{"formula": "P2O5-SiO2 glass with an atomic ratio Si:P of 8:1 (model composition Si32P4O74)", "case": "reaction P-O + HF → P-F + H-O of one molecule with one P-O bond, at one 1.57 Å bond picked as typical, with the attacked P bonded to 4 O, and the leaving O to 1 P and 1 Si at an angle of 132° to the bond", "xc": "PBE0-D3(BJ) on r2SCAN+rVV10 geometries", "remark": "the glass is a bond-switching model; the highest of 2 saddles; the H passes by way of another atom; a higher saddle may lie on the way", "calculated gap of the cell at Γ (at the transition state) [eV]": 7.56}